Calculations on randomly located tantalum vacancy defects (V_Ta) in Ta2N (P-3m1, no. 164) (concentration 18% on the tantalum sublattice, 12.1 per 100 sites overall) with r2SCAN on PBEsol geometries yield an approximate Ta share of the projected DOS at the Fermi level of 92 % and an approximate N share of the projected DOS at the Fermi level of 8 %.

With r2SCAN on PBEsol geometries, we obtain for B randomly substituted for Si in NiSi2 (Fm-3m, no. 225) (concentration 4% on the silicon sublattice, 2.9 per 100 sites overall) an approximate Ni share of the projected DOS at the Fermi level of 65 %, an approximate Si share of the projected DOS at the Fermi level of 33 % and an approximate B share of the projected DOS at the Fermi level of 2 %.

Calculations on randomly located aluminum vacancy defects (V_Al) in Al3Sc (Pm-3m, no. 221) (concentration 4% on the aluminum sublattice, 2.9 per 100 sites overall) with r2SCAN on PBEsol geometries yield an approximate Sc share of the projected DOS at the Fermi level of 72 % and an approximate Al share of the projected DOS at the Fermi level of 28 %.

With r2SCAN on PBEsol geometries, we obtain for amorphous Al2Y (melt-quenched) (remark: a learned potential made the glass) an approximate Al contribution to the projected density of states at the Fermi level of 21 % and an approximate Y contribution to the projected density of states at the Fermi level of 79 %.